potassium tetrachloroaurate(III) (P2₁/c) / r2SCAN+rVV10 / number of electrons in occupied 3p states per K atom: 6.0 / K 3p-band center vs. VBM (occupied states): -11.46 eV / number of electrons in occupied 5d states per Au atom: 9.0 / Au 5d-band center vs. VBM (occupied states): -3.67 eV / number of electrons in occupied 3p states per Cl atom: 5.4 / Cl 3p-band center vs. VBM (occupied states): -1.73 eV
La₄GeBi (C2/c) / r2SCAN / number of electrons in occupied 4p states per Ge atom: 2.7 / occupied Ge 4p band center relative to the Fermi level: -2.02 eV / number of electrons in occupied 6s states per Bi atom: 1.6 / occupied Bi 6s band center relative to the Fermi level: -10.92 eV / number of electrons in occupied 6p states per Bi atom: 3.6 / occupied Bi 6p band center relative to the Fermi level: -2.58 eV
Ir₂CoGe₄ (C2/m) / r2SCAN / number of electrons in occupied 3d states per Co atom: 8.0 / occupied Co 3d band center relative to the Fermi level: -1.86 eV / number of electrons in occupied 5d states per Ir atom: 8.1 / occupied Ir 5d band center relative to the Fermi level: -3.03 eV / number of electrons in occupied 4s states per Ge atom: 1.5 / occupied Ge 4s band center relative to the Fermi level: -8.71 eV
Ba2Pd4SnSb3 (P-4m2) / r2SCAN / number of electrons in occupied 5p states per Ba atom: 6.0 / occupied Ba 5p band center relative to the Fermi level: -13.42 eV / number of electrons in occupied 4d states per Pd atom: 9.4 / occupied Pd 4d band center relative to the Fermi level: -3.11 eV / number of electrons in occupied 5s states per Sn atom: 1.6 / occupied Sn 5s band center relative to the Fermi level: -7.13 eV
Y₃La₅O₁₂ (I2₁2₁2₁) / r2SCAN / number of electrons in occupied 5d states per La atom: 1.2 / La 5d-band center vs. VBM (occupied states): -1.84 eV / number of electrons in occupied 4f states per La atom: 0.2 / La 4f-band center vs. VBM (occupied states): -0.98 eV / number of electrons in occupied 4d states per Y atom: 1.1 / Y 4d-band center vs. VBM (occupied states): -1.81 eV
Zn₈La₃ (Immm) / r2SCAN / number of electrons in occupied 5d states per La atom: 2.7 / occupied La 5d band center relative to the Fermi level: -1.70 eV / number of electrons in occupied 4f states per La atom: 0.2 / occupied La 4f band center relative to the Fermi level: -1.21 eV / number of electrons in occupied 3d states per Zn atom: 10 / occupied Zn 3d band center relative to the Fermi level: -7.25 eV
Ga₉Pt₄Y₁₁ (Cmmm) / r2SCAN / number of electrons in occupied 4p states per Ga atom: 2.3 / occupied Ga 4p band center relative to the Fermi level: -2.20 eV
Cr₃RbTe₅ (C2/m) / r2SCAN+rVV10 / number of electrons in occupied 4p states per Rb atom: 6.0 / Rb 4p-band center vs. VBM (occupied states): -12.31 eV / number of electrons in occupied 3d states per Cr atom: 4.8 / Cr 3d-band center vs. VBM (occupied states): -2.58 eV / number of electrons in occupied 5s states per Te atom: 1.8 / Te 5s-band center vs. VBM (occupied states): -11.45 eV
Rb6AuI3Br2 (C2/m) / r2SCAN+rVV10 / number of electrons in occupied 4p states per Rb atom: 6.0 / Rb 4p-band center vs. VBM (occupied states): -9.68 eV / number of electrons in occupied 5d states per Au atom: 10 / Au 5d-band center vs. VBM (occupied states): -0.95 eV / number of electrons in occupied 5p states per I atom: 5.7 / I 5p-band center vs. VBM (occupied states): -0.75 eV
ZnPtIrZr (I-4m2) / r2SCAN / number of electrons in occupied 4d states per Zr atom: 3.2 / occupied Zr 4d band center relative to the Fermi level: -3.28 eV / number of electrons in occupied 5d states per Ir atom: 8.2 / occupied Ir 5d band center relative to the Fermi level: -2.78 eV / number of electrons in occupied 5d states per Pt atom: 9.0 / occupied Pt 5d band center relative to the Fermi level: -3.93 eV
Ca2YbSb2 (P-3m1) / r2SCAN+rVV10 / number of electrons in occupied 5d states per Yb atom: 1.6 / number of electrons in occupied 4f states per Yb atom: 13.9 / Yb 4f-band center vs. VBM (occupied states): -0.17 eV / number of electrons in occupied 5s states per Sb atom: 1.6 / Sb 5s-band center vs. VBM (occupied states): -9.50 eV / number of electrons in occupied 5p states per Sb atom: 4.6
BaPdCuIn (R3m) / r2SCAN / number of electrons in occupied 5p states per Ba atom: 6.0 / occupied Ba 5p band center relative to the Fermi level: -14.09 eV / number of electrons in occupied 4d states per Pd atom: 9.5 / occupied Pd 4d band center relative to the Fermi level: -3.01 eV / number of electrons in occupied 3d states per Cu atom: 9.8 / occupied Cu 3d band center relative to the Fermi level: -2.93 eV
PaGaHgCl₆ (P-31c) / r2SCAN+rVV10 / number of electrons in occupied 5d states per Hg atom: 10 / Hg 5d-band center vs. VBM (occupied states): -4.12 eV / number of electrons in occupied 4s states per Ga atom: 1.9 / Ga 4s-band center vs. VBM (occupied states): -3.27 eV / number of electrons in occupied 4p states per Ga atom: 0.8 / number of electrons in occupied 6d states per Pa atom: 2.5
Fe₂Pr₂O₃Se₂ (I4/mmm) / r2SCAN / number of electrons in occupied 4p states per Se atom: 4.9 / Se 4p-band center vs. VBM (occupied states): -3.14 eV
InAu₃La₄ (Pmm2) / r2SCAN / number of electrons in occupied 5s states per In atom: 1.2 / occupied In 5s band center relative to the Fermi level: -5.41 eV / number of electrons in occupied 5p states per In atom: 2.2 / occupied In 5p band center relative to the Fermi level: -1.49 eV
PaCr₄Zn₃O₁₂ (Im-3) / r2SCAN+U / number of electrons in occupied 5f states per Pa atom: 1.4 / occupied Pa 5f band center relative to the Fermi level: -3.03 eV / number of electrons in occupied 2p states per O atom: 5.0 / occupied O 2p band center relative to the Fermi level: -3.79 eV
C₁₀H₁₀O₄S₂ (P-1) / r2SCAN+rVV10 / number of electrons in occupied 2p states per C atom: 2.6 / C 2p-band center vs. VBM (occupied states): -5.91 eV / number of electrons in occupied 1s states per H atom: 0.6 / H 1s-band center vs. VBM (occupied states): -6.96 eV / number of electrons in occupied 2p states per O atom: 4.5 / O 2p-band center vs. VBM (occupied states): -5.49 eV
CoKCsCl₄ (P2₁/m) / r2SCAN+U+rVV10 / number of electrons in occupied 3p states per Cl atom: 5.7 / Cl 3p-band center vs. VBM (occupied states): -1.63 eV
C₈H₅FO₄ (P2₁/m) / r2SCAN+rVV10 / number of electrons in occupied 2p states per F atom: 5.3 / F 2p-band center vs. VBM (occupied states): -5.23 eV
AlNiFeNb (F-43m) / r2SCAN / number of electrons in occupied 3p states per Al atom: 2.5 / occupied Al 3p band center relative to the Fermi level: -3.40 eV
Rh₅NbTi₆ (Immm) / r2SCAN / number of electrons in occupied 3d states per Ti atom: 2.8 / occupied Ti 3d band center relative to the Fermi level: -2.54 eV / number of electrons in occupied 4d states per Nb atom: 4.7 / occupied Nb 4d band center relative to the Fermi level: -1.88 eV / number of electrons in occupied 4d states per Rh atom: 8.3 / occupied Rh 4d band center relative to the Fermi level: -3.59 eV
Th₄Si₃S (I4/mmm) / r2SCAN / number of electrons in occupied 3p states per S atom: 4.5 / occupied S 3p band center relative to the Fermi level: -4.80 eV
NaAgGa2O4 (I-4) / r2SCAN / number of electrons in occupied 4d states per Ag atom: 9.9 / Ag 4d-band center vs. VBM (occupied states): -1.69 eV / number of electrons in occupied 4s states per Ga atom: 0.5 / Ga 4s-band center vs. VBM (occupied states): -6.20 eV / number of electrons in occupied 4p states per Ga atom: 0.8 / Ga 4p-band center vs. VBM (occupied states): -3.95 eV
In₄Ni₂Ho₅ (Pbam) / r2SCAN / number of electrons in occupied 5d states per Ho atom: 2.2 / occupied Ho 5d band center relative to the Fermi level: -2.12 eV / number of electrons in occupied 3d states per Ni atom: 8.9 / occupied Ni 3d band center relative to the Fermi level: -1.96 eV / number of electrons in occupied 5s states per In atom: 1.1 / occupied In 5s band center relative to the Fermi level: -5.93 eV
MgNiRuP2 (I-4m2) / r2SCAN / number of electrons in occupied 3d states per Ni atom: 8.9 / occupied Ni 3d band center relative to the Fermi level: -2.75 eV / number of electrons in occupied 4d states per Ru atom: 7.6 / occupied Ru 4d band center relative to the Fermi level: -3.42 eV / number of electrons in occupied 3p states per P atom: 3.7 / occupied P 3p band center relative to the Fermi level: -5.68 eV
Sn₃Rh₆LaSi (P-6m2) / r2SCAN / number of electrons in occupied 5d states per La atom: 2.2 / occupied La 5d band center relative to the Fermi level: -2.66 eV / number of electrons in occupied 4f states per La atom: 0.2 / occupied La 4f band center relative to the Fermi level: -1.66 eV / number of electrons in occupied 4d states per Rh atom: 8.4 / occupied Rh 4d band center relative to the Fermi level: -2.40 eV
PuCr₂Ba₃O₉ (P-3m1) / r2SCAN+U / number of electrons in occupied 5f states per Pu atom: 4.8 / Pu 5f-band center vs. VBM (occupied states): -2.61 eV / number of electrons in occupied 2p states per O atom: 5.0 / O 2p-band center vs. VBM (occupied states): -2.85 eV
Cs3Ca2At2Cl5 (I4/mmm) / r2SCAN+rVV10 / number of electrons in occupied 5p states per Cs atom: 6.0 / Cs 5p-band center vs. VBM (occupied states): -7.20 eV / number of electrons in occupied 6p states per At atom: 5.7 / At 6p-band center vs. VBM (occupied states): -0.52 eV / number of electrons in occupied 3p states per Cl atom: 5.8 / Cl 3p-band center vs. VBM (occupied states): -2.53 eV
C21H14BrFO2S (P-1) / r2SCAN+rVV10 / number of electrons in occupied 3p states per S atom: 2.7 / S 3p-band center vs. VBM (occupied states): -5.38 eV / number of electrons in occupied 4p states per Br atom: 5.0 / Br 4p-band center vs. VBM (occupied states): -2.87 eV / number of electrons in occupied 2p states per F atom: 5.3 / F 2p-band center vs. VBM (occupied states): -6.40 eV
MgMn5O8 (I-4m2) / r2SCAN+U / number of electrons in occupied 3d states per Mn atom: 5.0 / Mn 3d-band center vs. VBM (occupied states): -3.52 eV / number of electrons in occupied 2p states per O atom: 5.2 / O 2p-band center vs. VBM (occupied states): -3.79 eV
ordered VTe₀.₅Se₁.₅ (P-6m2) / r2SCAN+rVV10 / number of electrons in occupied 3d states per V atom: 3.8 / occupied V 3d band center relative to the Fermi level: -2.18 eV / number of electrons in occupied 5s states per Te atom: 1.8 / occupied Te 5s band center relative to the Fermi level: -11.29 eV / number of electrons in occupied 5p states per Te atom: 4.2 / occupied Te 5p band center relative to the Fermi level: -3.03 eV
green phase Lu211 / r2SCAN+U / number of electrons in occupied 5p states per Ba atom: 5.9 / Ba 5p-band center vs. VBM (occupied states): -11.01 eV / number of electrons in occupied 5d states per Lu atom: 1.3 / Lu 5d-band center vs. VBM (occupied states): -2.94 eV / number of electrons in occupied 4f states per Lu atom: 14 / Lu 4f-band center vs. VBM (occupied states): -2.07 eV